CrRh₃ (#221), uniaxial strain ∥ [111]: +1.2% / DFT-PBEsol / net magnetic moment μ 0.29 Bohr magnetons per atom